{"compound": "Mg2PdAu8", "space_group": "No. 12", "method": "r²SCAN+rVV10", "remark": "doubtful: it includes the strain energy of another functional's geometry", "formation energy [eV per atom]": -0.33}
{"compound": "AgCd2AlS4", "space_group": "I-42m", "method": "vdW-DF2", "remark": "doubtful: it includes the strain energy of another functional's geometry", "formation energy [eV per atom]": -0.86}
{"compound": "TaW4Ir5", "space_group": "P4/mmm", "method": "DFT-PBEsol", "formation energy [eV per atom]": -0.36}
{"compound": "CoPt2Ni", "space_group": "I4/mmm", "method": "DFT-PBEsol", "formation energy [eV per atom]": -0.08}